compound & symmetry & system & functional & remark & result \\
\hline
the gas-phase ion-pair formation e⁻ + TaMe4 → TaMe3⁺ + CH3⁻ + e⁻ & - & - & B2GP-PLYP-D3(BJ)//ωB97X-D3(BJ) & not checked against measurements; a structure keeps a stray imaginary mode & thermodynamic threshold energy at 0 K 9.21 eV \\
wurtzite CoO(0001) with 5.7 bridging OH per nm² (a model of cobalt's native oxide) & - & reaction Ru(tmm)(CO)3 → C7H5O3Ru* + H* (by C-H scission, and then H2O leaves to the gas, taking the surface's OH with it; Ru(tmm)(CO)3 = tricarbonyl(trimethylenemethane)ruthenium), 1.40 nm² cell & optB88-vdW//r²SCAN+rVV10 & r2SCAN+rVV10 missed its lab check on barriers; a lower path may exist; this method nearly closes the oxide's gap & barrier height measured from the adsorbed state 0.86 eV; saddle-point energy relative to the isolated reactants 0.20 eV \\
step in which adsorbed AlH3 and adsorbed RhCl3 react to give adsorbed AlH3Cl and adsorbed RhCl2 on Al/Rh-terminated RhAl(110) & - & - & rev-vdW-DF2 & this method puts whole depositions too far uphill & reaction energy with each species adsorbed separately -1.14 eV \\
amorphous InGaZnO4 & - & In atom (neighbours O at 2.11, 2.14, 2.15, 2.15, 2.18 and 2.34 Å; nearest metal Ga at 3.07 Å; 4.5 Å from the defect) at interstitial H (charge 0; as H on metal; nearest metals Zn at 1.7 Å, In at 2.1 Å, In at 2.7 Å, In at 3.1 Å and Ga at 3.3 Å) & HSE06 on r²SCAN geometries & a learned potential made the glass; the structure isn't a minimum in HSE06; this method's Ga and In couplings were 30 to 70% too small in two measured radicals; the isotropic part lacks core polarization; this form is never the stable one in HSE06 & a$_{iso}$(¹¹⁵In) -51.1 MHz; ¹¹⁵In hyperfine coupling tensor principal component (smallest in magnitude) -41.0 MHz; principal hyperfine parameter A$_{ii}$ of ¹¹⁵In (second largest in magnitude) -56.0 MHz; strongest principal hyperfine coupling to the indium-115 nucleus -56.2 MHz \\
gas-phase reaction MoCpH(CO)3 → MoCpH(CO)2 + CO & - & - & PBE0-D3(BJ) & - & reactant Mo-C distance to the leaving group 1.976 Å; total WMBO to the leaving ligand 1.03; relaxed bond stiffness (inverse compliance) of the bond being cleaved 277 N/m; net Bader charge on the leaving group in the reactant -0.28 e; D$_e$ (frozen fragment geometries) 256 kJ mol⁻¹ \\
conversion of adsorbed CH$_2$C(CH)C(CH$_2$)O and adsorbed oxygen into adsorbed CH$_2$C(C)C(CH$_2$)O and adsorbed OH on Ru(10-11) & - & - & RPBE//rev-vdW-DF2 & not checked against measurements & reaction energy with each species adsorbed separately 0.28 eV \\
CH3CH(CH3)NCHC adsorbed on Si-terminated CoSi2(111) & - & - & rev-vdW-DF2 & - & net adsorbate charge (Bader partitioning of the electron density) -1.46 e; work-function difference between the surface with and without the adsorbate, one adsorbate per 1.12 nm² -0.82 eV; highest harmonic wavenumber of the adsorbate 3037 1/cm \\
bare (100) face of TiN & - & (dimethylamino)trimethylsilane adsorbed, 1.16 nm² supercell, gas pressure 10 Pa & transition-state theory on r²SCAN+rVV10 & not checked against measurements & lg θ$_{eq}$ for molecular adsorption at 250 °C, with no reactions considered -4.3 \\
cubic PdSc & Pm-3m, No. 221 & structure optimized with r2SCAN & LAK + Boltzmann transport with a constant mean free path & the same calculation in r2SCAN missed its lab check & effective carrier density derived from the magnitude of the averaged Hall coefficient at 295 K 15.6 ×10²² cm⁻³; carrier Hall mobility normalised to a mean free path of 1 nm at 295 K 0.510 cm2/V·s \\
Hf$_{0.5}$Zr$_{0.5}$O$_2$:Ti (Pca2₁, Ti on 6.25% of cation sites) & - & (111) film, -2% biaxial strain, Hf$_{15}$Zr$_{15}$Ti$_2$O$_{64}$ SQS cell, homogeneous polarization switching with polar and spacer layers interchanged & HSE06 on r²SCAN+rVV10 geometries & - & theoretical band gap (at the transition state) 4.8 eV \\
reaction MoCp2* + O* → Mo(cyclo[CCHCHCHCH])(Cp)* + OH* on Mo(111) & - & - & r²SCAN+rVV10//rev-vdW-DF2 & the same calculation in rev-vdW-DF2 missed its lab check & barrier height from the separately adsorbed reactants 1.10 eV \\
a-InGaZnO (In:Ga:Zn = 5:1:6) & - & O atom (bonded to 2 In, 1 Ga and 1 Zn; 3.03 Å from the defect) at an O vacancy holding two H (charge +2; as one H on metal and a hydroxyl; the missing O was bonded to 3 In; nearest metals In at 2.0 Å, In at 2.3 Å, In at 2.6 Å, In at 2.9 Å and In at 3.3 Å) & r2SCAN & not checked against measurements; a learned potential made the glass; without the cell's charged background, about 0.2 eV higher per unit of positive charge; with the core hole its sign may differ & O 1s XPS binding energy shift (initial-state approximation) referenced to the mean of all O sites in the defect-free film 0.49 eV; O 1s binding energy shift in the initial-state approximation, relative to the same atom without the defect 0.13 eV \\
a free-standing (001) film of 6 cation layers cut from tetragonal (P42/nmc) ZrO2 & - & indexed on a 3.6 × 3.6 × 5.2 Å cell, with 1 NH3 taken up on each face per 26 Å² cell & one-shot HSE06 on r²SCAN+rVV10 orbitals and geometries & not checked against measurements; the film left that phase as it relaxed, and what it became depends on the search & slab energy in excess of the bulk crystal and free NH$_3$ at 0 K, divided by the total area of both surfaces 0.719 J/m2; excess energy over the bulk monoclinic (P21/c) polymorph and free NH$_3$ molecules at 0 K 290.0 meV per cation; ΔE per adsorbed NH$_3$ with respect to the clean film (negative when adsorption is favored) -0.887 eV \\
clean Si(001)-2x1 with its in-plane lattice constant changed by +3.0% & - & reaction Si2H6(g) → SiH3* + SiH3* (dissociative adsorption; the two halves go to facing atoms of two dimer rows) at whichever two nearby dimer atoms give the lowest path (bare Si and bare Si), surface supercell of 2.51 nm² & transition-state theory on RPBE//r²SCAN+rVV10 & r2SCAN+rVV10 missed its lab check on barriers; a bare dimer is flat rather than buckled in some state; a barrierless path may exist; a spin crossing wasn't calculated; on this stretched face a flat dimer may be lower & log10 of the number of barrier crossings per second per free site from the gas at 1 Torr, 400 °C -4.2; log10 of the number of barrier crossings per second per free site from the gas at 1 Torr, 600 °C -2.6; log10 of the number of barrier crossings per second per free site from the gas at 1 Torr, 800 °C -1.6; log10 of the number of barrier crossings per second per free site from the gas at 1 Torr, 1000 °C -0.9 \\
a-InGaZnO (In:Ga:Zn = 4:2:3) & - & O atom (bonded to 2 In and 1 Ga; 2.50 Å from the defect) at interstitial H (charge +1; as a hydroxyl; nearest metals Zn at 2.5 Å, In at 2.6 Å, Ga at 2.6 Å, In at 3.3 Å and Ga at 3.4 Å) & LAK on r²SCAN geometries & such values missed their lab check; a learned potential made the glass; includes a lasting rearrangement of the glass & ¹⁷O QCC (C_Q) 4.59 MHz \\
hydrogen-passivated Si$_{0.5}$Ge$_{0.5}$(100)-2×1 surface with a single H bonded to every dimer atom & - & etch step (*Ge)(*GeH)(*Si)SiH + HF(g) → (*Ge)(*GeH)SiHF + *SiH (HF breaking the Si-Si back bond), scission of the 2.36 Å bond at the Si center initially coordinated by one H (1.49 Å), one Si (2.36 Å) and two Ge (2.40, 2.45 Å), 1.22 nm² cell & r²SCAN+rVV10 & one random arrangement of the alloy & ΔZPE‡ (relative to the adsorbed state) -0.13 eV; vibrational zero-point correction to the saddle-point energy relative to the infinitely separated reactants -0.08 eV; zero-point contribution to the adsorption energy of the reactant 0.05 eV; zero-point energy correction to the reaction energy relative to the separated reactants 0.03 eV \\
reaction HF + SiH$_2$(OH)(SiH$_2$PH$_2$) → SiH$_2$F(OH) + SiH$_3$(PH$_2$) in aqueous solution & - & 1 M undissociated species in pure water, implicit solvent only & LC-ωPBE-D3(BJ)/SMD//B3LYP-D4 & checked against only a few measurements; the continuum hydrates HF too weakly & ΔG$_{rxn}$ at 25 °C -133.4 kJ mol⁻¹ \\
amorphous In-Ga-Zn oxide (In:Ga:Zn = 3:1:2) & - & O atom (bonded to 2 In and 2 Zn at 1.98 to 2.27 Å), defect-free, quenched sample 1 & LAK on r²SCAN geometries & such values missed their lab check; a learned potential made the glass & ¹⁷O QCC (C_Q) 2.80 MHz \\
β-Si3N4 & P63/m & C on Si's site next to C on Si's site, charge +1, Cs symmetry, local vibrational mode: the highest of 5, mainly a stretch of N-C & RPBE at r²SCAN's lattice & - & harmonic wavenumber 1299 1/cm \\
reaction TaCp(CO)* → Ta(CO)* + (Cp)* on Al-terminated Al3Ta(110) & - & - & harmonic transition-state theory on r²SCAN+rVV10//rev-vdW-DF2 & the same calculation in rev-vdW-DF2 missed its lab check on barriers; only an estimate, as no saddle converged & log10(k$_f$/s⁻¹) at 200 °C -18.2; log10(k$_f$/s⁻¹) at 300 °C -12.7; log10(k$_f$/s⁻¹) at 400 °C -8.8; 300 °C reverse rate constant per site at unit coverages, log10(k/s⁻¹) 6.4 \\
gas-phase reaction Ga(CH2Ph)Cl2 → GaCl2 + CH2Ph & - & - & ωB97M(2)//PBE0-D3(BJ) & not checked against measurements & bond dissociation enthalpy (BDE) at 298 K 266.7 kJ mol⁻¹ \\
tetragonal (P42/nmc) HfO2 with Sn on 6.25% of the cation sites & - & clamped to the polar phase's (111) plane at 0% biaxial strain, in its own lowest orientation, one quasi-random Hf30Sn2O64 cell & LDA & not checked against measurements & pseudocubic short-axis length 5.012 Å; intermediate-length cell edge in the pseudocubic setting 5.022 Å; long-axis lattice parameter of the pseudocubic cell 5.135 Å \\
amorphous In-Ga-Zn oxide (In:Ga:Zn = 1:1:4) & - & Ga atom (bonded to 4 O; 3.79 Å from the defect) at interstitial H (charge -1; as H on metal; nearest metals Zn at 1.7 Å, Zn at 1.8 Å, Zn at 2.4 Å, Zn at 2.6 Å and Zn at 2.6 Å) & r2SCAN & not checked against measurements; a learned potential made the glass; usually not the lowest form at this charge; without the cell's charged background, about 0.2 eV higher per unit of positive charge; with the core hole its sign may differ & Ga 1s XPS binding energy shift (initial-state approximation) referenced to the mean of all Ga sites in the defect-free film 0.18 eV; Ga 1s binding energy shift in the initial-state approximation, relative to the same atom without the defect 0.08 eV \\
bare W(110) & - & reaction AlMe3 → C3H8Al* + H* (by C-H scission; AlMe3 = trimethylaluminium) at a full inhibitor layer of (dimethylamino)trimethylsilane (bound by SiMe3(NMe2) → SiC5H14N* + ½ H2; 2.0 per nm²), 1.48 nm² cell & r²SCAN+rVV10 & not checked against measurements; other bonds change too & E(adsorbed products) − E(separated reactants) -2.50 eV \\
Cl-exchanged hydroxylated wurtzite ZnO(0001) (initially 5.6 bridging OH per nm², 0.9 OH per nm² converted to Cl) & - & cell area 1.08 nm² & r²SCAN+rVV10 & a rebuilt layer, which a real surface needn't reach; the polar slab has an unscreened field & mean net atomic charge (Bader) before modification, surface Zn that gains 1 added Cl neighbors 1.31 e; final-state mean Bader charge of surface zinc bonded to 1 added Cl 1.26 e; average initial length of the Zn–O back bonds left unbroken by the modification, for surface Zn atoms that bond to 1 added Cl 1.986 Å; avg. Zn-O back bond length, modified surface, intact bonds, surface Zn with 1 added Cl 1.959 Å \\
4H-SiC(0001), with one OH on each top Si atom & - & recoil ejection of OH from the surface, 0.98 nm² cell, 0 K, initial velocity along the outward normal given to the whole OH unit, which is anchored by 1 O-Si bond and whose O sits 0.41 Å below the top atom & r2SCAN & on a coarse k-mesh that may miss the band edges & theoretical slab E$_g$ before the momentum kick 3.10 eV \\
saturated AlN(10-10) with one Al–NH$_2$ bond per topmost Al and one N–H bond per topmost N & - & band of the Al-N stretch of NH2 bonded to Al and Hf (one mode per cell) at the reacting site after the step N-H* + Hf(NEtMe)4 → N-Hf(NEtMe)3* + HNEtMe, simulation cell of 0.9 nm² & r²SCAN+rVV10 & noisy force constants; the product may have lower forms & bond-parallel Cartesian force constant k$_∥$ between the two bonded atoms 11.4 eV/Å²; relative contribution of the named vibration to the band 53 % \\
polar orthorhombic (Pca21) ZrO2 with La on 3.12% of the cation sites and Ta on 3.12% of the cation sites & - & stress-free, one quasi-random Zr30LaTaO64 cell, single domain, axis 1 the long one and 3 along the polarization as counted from fluorite & HSE06 & not checked against measurements & elastic constant C$_{11}$ 323 GPa; elastic constant C$_{22}$ 394 GPa; elastic constant C$_{33}$ 383 GPa; elastic constant C$_{23}$ 130 GPa; elastic constant C$_{13}$ 93 GPa; elastic constant C$_{12}$ 126 GPa \\
monoclinic gallium(III) oxide & - & Al-Ga pair (Al$_{Ga}$–Ga$_{i}$), Ga site (4 × O, 1.84–1.87 Å), q = +3 & r2SCAN & - & 2-atom average of the O net atomic charge (Bader) at 3.1 Å from the defect center -1.37 e; Bader effective charge of an individual O atom at a distance of 3.3 Å from the defect center -1.41 e; Bader effective charge of an individual Ga atom at a distance of 3.5 Å from the defect center 1.94 e; 2-atom average of the Ga net atomic charge (Bader) at 3.6 Å from the defect center 1.99 e; Bader effective charge of an individual Ga atom at a distance of 3.9 Å from the defect center 1.87 e; 2-atom average of the O net atomic charge (Bader) at 3.9 Å from the defect center -1.29 e \\
elementary step SiCl$_3$N(C(CH$_3$)(NCH$_3$))(CH$_3$)* → SiCl$_3$* + Me-amd* over Si-terminated IrSi(011) in the b < a < c setting & - & Me-amd: N,N'-dimethylacetamidinate & harmonic transition-state theory on RPBE//rev-vdW-DF2 & a lower, chelated state may have been missed; only an estimate, as no saddle converged; the reactant is unbound in this method, so this means little & log10(k$_f$/s⁻¹) at 200 °C 3.4; log10(k$_f$/s⁻¹) at 300 °C 5.1; log10(k$_f$/s⁻¹) at 400 °C 6.3 \\
reaction Mo(OH)* → Mo* + OH* on Si-terminated hexagonal MoSi2(10-11) & - & - & harmonic transition-state theory on r²SCAN+rVV10//rev-vdW-DF2 & the same calculation in rev-vdW-DF2 missed its lab check on barriers; the saddle has no imaginary mode on a rigid slab & log10(k$_f$/s⁻¹) at 200 °C 2.4; log10(k$_f$/s⁻¹) at 300 °C 4.0; log10(k$_f$/s⁻¹) at 400 °C 5.1; 300 °C reverse rate constant per site at unit coverages, log10(k/s⁻¹) 9.1 \\
Sb⁻ + Cl dissociation channel of gas-phase SbCl⁻ & - & - & ωB97M-V//ωB97X-D3(BJ) & not checked against measurements & energy of dissociation at 0 K 3.64 eV \\